According to DFT (PBE), the CoCuAl(11-20) surface (No. 156) (6.7 Å film) has an average nearest-neighbor distance of 2.428 Å, a film thickness (nucleus to nucleus) of 5.691 Å and a minimum atomic pair distance r_min of 2.317 Å.

According to DFT (PBEsol), the (10-11) surface of Au2In3Sn (R-3m) (12.0 Å film) has an average nearest-neighbor distance of 2.795 Å, a film thickness (nucleus to nucleus) of 11.48 Å and a minimum atomic pair distance r_min of 2.685 Å.

At the DFT (PBE) level, the Li2NbBiO6(11-20) surface (No. 148) (5.3 Å film) shows an average nearest-neighbor distance of 1.954 Å, a film thickness (nucleus to nucleus) of 4.761 Å and a minimum atomic pair distance r_min of 1.770 Å.

At the PBE+D3(BJ) level, an atomically thin sheet of Ni2SeTe (No. 160) (3 layers) shows an average nearest-neighbor distance of 2.368 Å, an out-of-plane distance between the outermost atoms of 15.97 Å and an average layer spacing d_avg of 6.218 Å.

According to DFT (PBEsol), the (010) surface of SnSi2CGe2 (Imm2) (7.7 Å film) has an average nearest-neighbor distance of 2.235 Å, a film thickness (nucleus to nucleus) of 6.525 Å and a minimum atomic pair distance r_min of 1.929 Å.

According to DFT (PBEsol), the MnP-type palladium monosilicide(001) surface (6.1 Å film) has an average nearest-neighbor distance of 2.409 Å, a film thickness (nucleus to nucleus) of 4.886 Å and a minimum atomic pair distance r_min of 2.403 Å.

According to r2SCAN meta-GGA, the Na2PtC2(11-20) surface (No. 164) (6.8 Å film) has an average nearest-neighbor distance of 1.899 Å, a film thickness (nucleus to nucleus) of 4.600 Å and a minimum atomic pair distance r_min of 1.269 Å.

At the DFT (PBEsol) level, the elpasolite-type Cs2AgInF6(110) surface (6.4 Å film) shows an average nearest-neighbor distance of 2.271 Å, a film thickness (nucleus to nucleus) of 5.587 Å and a minimum atomic pair distance r_min of 2.013 Å.

According to DFT (PBEsol), the (100) surface of ThCo2As2 (P4/nmm) (8.3 Å film) has an average nearest-neighbor distance of 2.411 Å, a film thickness (nucleus to nucleus) of 6.798 Å and a minimum atomic pair distance r_min of 2.280 Å.

According to r²SCAN+D3(BJ), an atomically thin sheet of red mercuric iodide (1 layer) has an average nearest-neighbor distance of 2.829 Å, an out-of-plane distance between the outermost atoms of 3.586 Å and a lattice constant a of 4.376 Å.

At the rev-vdW-DF2 level, an atomically thin sheet of Fe2SSe (No. 99) (1 layer) shows an average nearest-neighbor distance of 2.193 Å, an out-of-plane distance between the outermost atoms of 2.614 Å and a lattice constant a of 3.608 Å.

According to DFT (PBE), the zinc silicon phosphide(11-20) surface (No. 156) (9.5 Å film) has an average nearest-neighbor distance of 2.240 Å, a film thickness (nucleus to nucleus) of 8.391 Å and a minimum atomic pair distance r_min of 2.132 Å.

According to r2SCAN meta-GGA, the tetragonal strontium disilicide(110) surface (7.8 Å film) has an average nearest-neighbor distance of 2.605 Å, a film thickness (nucleus to nucleus) of 6.393 Å and a minimum atomic pair distance r_min of 2.296 Å.

According to DFT-LDA, the (100) surface of Li2FeNiO4 (I-4m2) (3.9 Å film) has an average nearest-neighbor distance of 1.859 Å, a film thickness (nucleus to nucleus) of 2.348 Å and a minimum atomic pair distance r_min of 1.760 Å.

At the DFT (PBE) level, the wurtzite gallium antimonide(10-10) surface (No. 186) (3.8 Å film) shows an average nearest-neighbor distance of 2.659 Å, a film thickness (nucleus to nucleus) of 2.066 Å and a minimum atomic pair distance r_min of 2.659 Å.

According to DFT (PBE), the (110) surface of fcc Ir (Fm-3m) (4.1 Å film) has an average nearest-neighbor distance of 2.574 Å, a film thickness (nucleus to nucleus) of 2.519 Å and a minimum atomic pair distance r_min of 2.519 Å.

According to DFT (PBEsol), the (010) surface of TaNbW2Si8 (Cmm2) (12.0 Å film) has an average nearest-neighbor distance of 2.546 Å, a film thickness (nucleus to nucleus) of 10.37 Å and a minimum atomic pair distance r_min of 2.494 Å.

At the DFT (PBE) level, the β-germanium nitride(0001) surface (4.7 Å film) shows an average nearest-neighbor distance of 1.816 Å, a film thickness (nucleus to nucleus) of 3.859 Å and a minimum atomic pair distance r_min of 1.762 Å.

According to PBE+D3(BJ), an atomically thin sheet of MgSbSe3 (No. 148) (3 layers) has an average nearest-neighbor distance of 2.561 Å, an out-of-plane distance between the outermost atoms of 17.12 Å and an average layer spacing d_avg of 6.749 Å.

According to DFT (PBEsol), the Ni2GeSi(010) surface (No. 26) (16.9 Å film) has an average nearest-neighbor distance of 2.284 Å, a film thickness (nucleus to nucleus) of 15.43 Å and a minimum atomic pair distance r_min of 2.214 Å.

At the DFT (PBE) level, the AgAlSeTe(010) surface (No. 9) (13.2 Å film) shows an average nearest-neighbor distance of 2.540 Å, a film thickness (nucleus to nucleus) of 12.23 Å and a minimum atomic pair distance r_min of 2.403 Å.

According to PBE+D3(BJ), an atomically thin sheet of In2GaSe3 (No. 8) (1 layer) has an average nearest-neighbor distance of 2.571 Å, an out-of-plane distance between the outermost atoms of 5.566 Å, a lattice constant a of 3.942 Å and a lattice parameter b of 20.50 Å.

According to DFT (PBE), the Ga4GeS8(110) surface (No. 12) (3.5 Å film) (remark: doubtful: the cells may differ in a second way, such as a distortion that only some of them made, so their differences needn't come from the stated change) has an average nearest-neighbor distance of 2.260 Å, a film thickness (nucleus to nucleus) of 2.849 Å and a minimum atomic pair distance r_min of 2.220 Å.

According to DFT (PBE), the ZrSiC2(11-20) surface (No. 186) (5.0 Å film) has an average nearest-neighbor distance of 1.925 Å, a film thickness (nucleus to nucleus) of 3.557 Å and a minimum atomic pair distance r_min of 1.797 Å.

According to DFT (PBE), the ZrTiN2(110) surface (No. 123) (4.5 Å film) has an average nearest-neighbor distance of 2.122 Å, a film thickness (nucleus to nucleus) of 2.265 Å and a minimum atomic pair distance r_min of 2.070 Å.

According to DFT (PBE), the Na2CuO2(010) surface (No. 71) (9.1 Å film) has an average nearest-neighbor distance of 2.097 Å, a film thickness (nucleus to nucleus) of 6.910 Å and a minimum atomic pair distance r_min of 1.968 Å.

At the DFT (PBEsol) level, the (11-20) surface of InGaAsSb (P3m1) (6.4 Å film) shows an average nearest-neighbor distance of 2.561 Å, a film thickness (nucleus to nucleus) of 5.126 Å and a minimum atomic pair distance r_min of 2.445 Å.

At the PBE+D3(BJ) level, a sheet of WSTe (R3m) (2 layers) shows an average nearest-neighbor distance of 2.525 Å, an out-of-plane distance between the outermost atoms of 9.840 Å and an average layer spacing d_avg of 6.433 Å.

According to DFT (PBEsol), the Ag2Cu3Al5(010) surface (No. 12) (6.2 Å film) has an average nearest-neighbor distance of 2.528 Å, a film thickness (nucleus to nucleus) of 4.329 Å and a minimum atomic pair distance r_min of 2.457 Å.

According to PBE+D3(BJ), an atomically thin sheet of TaNbO2S2 (No. 8) (1 layer) has an average nearest-neighbor distance of 2.187 Å, an out-of-plane distance between the outermost atoms of 3.410 Å, a lattice constant a of 3.170 Å and a lattice parameter b of 5.299 Å.

At the DFT (PBEsol) level, the Pb2SSe(110) surface (No. 123) (12.0 Å film) shows an average nearest-neighbor distance of 2.782 Å, a film thickness (nucleus to nucleus) of 8.962 Å and a minimum atomic pair distance r_min of 2.705 Å.

According to r2SCAN meta-GGA, the (11-20) surface of MgReN2 (P63/mmc) (5.8 Å film) has an average nearest-neighbor distance of 2.011 Å, a film thickness (nucleus to nucleus) of 4.572 Å and a minimum atomic pair distance r_min of 1.924 Å.